First-principles data

Task: estimate the r2SCAN with HSE06 band edges result for O vacancy in Mg6ZrO8 (space group Fm-3m) (site 24e at 0.24 0 0) (remark: The perfect crystal gains by a distortion that a defect or a carrier set off in another calculation, so it is probably unstable at 0 K, and these numbers are for the undistorted form).
Answer: emission width at 300 K (electron capture at charge +2) 0.73 eV

Task: estimate the r2SCAN with HSE06 band edges result for C on N's site in Ba5Si2N6 (space group P212121) (site 4a at 0.06 0.82 0.39).
Answer: emission width at 300 K (hole capture at charge -1) 0.40 eV

Task: estimate the r2SCAN with HSE06 band edges result for La on Ba's site in Ba3(VO)2(PO4)4 (space group P-1) (site 2i at 0.42 0.79 0.41) (remark: further charges may be stable).
Answer: emission width at 300 K (hole capture at charge 0) 0.65 eV

Task: estimate the r2SCAN+rVV10 with HSE06 band edges result for a missing Se atom in Cs1 Se3 Sn1 (space group P-1) (site 2i at 0.19 0.62 0.61) (remark: further charges may be stable; From another starting structure this defect rearranged the whole cell, so a lower form exists, its energies are upper limits, and its levels may be wrong).
Answer: emission width at 300 K (hole capture at charge -1) 0.40 eV